Formula  Case  Method  Remark  Result
supported Mg_4 cluster on a single layer of WSe$_{2}$  lowest form found, unreacted with the surface  rev-vdW-DF2  the same calculation in r2SCAN+rVV10 missed its lab check; the program warned about an electronic state  energy to detach one atom as an isolated adatom 0.30 eV
otherwise clean silicon(001)-2×1, strained by −3.0% in-plane  reaction SiH3* → SiH2* + H* (decomposition of an adsorbed fragment; the group's H moves to a surface Si atom that is three or more bonds from its site, and its Si atom bonds to a surface Si atom that is two bonds from its site) at the two atoms of one dimer (Si-SiH3 and Si-H), 2.22 nm² cell  RPBE//r2SCAN+rVV10  r2SCAN+rVV10 missed its lab check on barriers; a state with two lone dangling bonds may have a lower, spin-polarized form  activation barrier 1.33 eV; reverse barrier 1.53 eV
[Ru(C$_{4}$H$_{3}$O$_{4}$)(OH)(H$_{2}$O)$_{4}$]+ in water  octahedral, doublet, ligand bound by 1 carboxyl O, protonated at carboxyl O; ligand, in any protonation state: maleate  ωB97M-V/SMD//B3LYP-D4 with no outer waters  -  HOMO energy -9.225 eV; LUMO energy (may be a diffuse state) -0.600 eV; continuum solvation energy -368.6 kJ/mol; dipole moment (about the center of mass) 14.10 D
amorphous In-Zn oxide (In:Zn = 1:3)  O atom (bonded to 3 Zn; 2.97 Å from the defect) at an O vacancy holding one H (charge +1; as H on metal; the missing O was bonded to 4 Zn; nearest metals Zn at 1.7 Å, Zn at 2.0 Å, Zn at 2.4 Å, Zn at 2.6 Å and Zn at 3.4 Å)  r²SCAN  not checked against measurements; a learned potential made the glass; includes a lasting rearrangement of the glass; without the cell's charged background, about 0.2 eV higher per unit of positive charge; with the core hole its sign may differ  initial-state O 1s binding-energy shift (relative to its element's mean in the defect-free film) -0.65 eV; initial-state O 1s binding-energy shift (relative to the same atom without the defect) -0.15 eV